DFT-r2SCAN predicts that Na3PdGa3O8 (No. 166) has an electron mass m* in the basal (ab) plane of 0.80 m_e and an electron m* (∥ c) of 2.0 m_e. r2SCAN+rVV10 predicts that Tl2CdCl4 (No. 55) has an electron m* (∥ c) of 0.29 m_e, an electron effective mass along a of 1.4 m_e and an electron effective mass me* along the b direction of 2.2 m_e. DFT-r2SCAN gives Ba2Sr2CaTi5O15 (Pm) an electron effective mass me* along the b direction of 0.50 m_e, a me* at 19° from [10−1] of 0.53 m_e and a me* at 18° from [101] of 12 m_e. DFT-r2SCAN predicts that TlAg2RhF6 (R-3) has an electron mass m* in the basal (ab) plane of 0.78 m_e and an electron m* (∥ c) of 1.0 m_e. r2SCAN+rVV10 gives LaGaSe2 (Pmc21) an electron effective mass along a of 0.37 m_e, an electron effective mass me* along the b direction of 0.89 m_e and an electron m* (∥ c) of 1.5 m_e. DFT-r2SCAN predicts that SrTb2O4 (Pnma) has an electron effective mass me* along the b direction of 0.57 m_e, an electron m* (∥ c) of 0.82 m_e and an electron effective mass along a of 1.3 m_e. r2SCAN+rVV10 gives CuP4S3Br (No. 2) an effective electron mass along a direction 16° from [010] of 2.2 m_e, an effective electron mass at 13° to the a* axis of 3.7 m_e and an electron effective mass at 14° from the normal to the ab plane of 6.7 m_e. DFT-r2SCAN predicts that CeCuSe2 (No. 14) has an electron effective mass me* along the b direction of 4.9 m_e, an electron effective mass at 4° from the c axis of 5.1 m_e and an effective electron mass at 4° to the a* axis of 18 m_e. DFT-r2SCAN predicts that Ti2PdPtSn2 (No. 6) has an effective electron mass at 4° to the a* axis of 1.1 m_e, an electron effective mass me* along the b direction of 1.4 m_e and an electron effective mass at 4° from the c axis of 1.6 m_e. r2SCAN+rVV10 predicts that GdTeBr (No. 59) has an electron effective mass me* along the b direction of 2.2 m_e, an electron effective mass along a of 2.9 m_e and an electron m* (∥ c) of 5.3 m_e. r2SCAN+rVV10 predicts that RbTl2ErBr6 (No. 146) has an electron mass m* in the basal (ab) plane of 1.6 m_e and an electron m* (∥ c) of 0.87 m_e. r2SCAN+rVV10 gives YInSn2Br8 (No. 10) an electron effective mass me* along the b direction of 0.39 m_e, an electron effective mass at 5° from the c axis of 1.7 m_e and an effective electron mass at 5° to the a* axis of 6.3 m_e.